DFT results

amorphous Al2O3, one Kr atom by rev-vdW-DF2 on r2SCAN+rVV10 geometries (remark: not checked against measurements; a learned potential made the glass) => solution energy at the lowest site (from the free gas, negative if bound, median over 5 cells) 1.71 eV
hydrogen-free silicon oxycarbide glass with 9 atomic percent carbon (simulated as Si<sub>42</sub>C<sub>10</sub>O<sub>64</sub>), one HCl molecule by r2SCAN on r2SCAN+rVV10 geometries (remark: not checked against measurements; the glass is a bond-switching model; for the intact gas, which may also react with the glass) => solution energy at the lowest site (from the free gas, negative if bound, median over 5 cells) -0.23 eV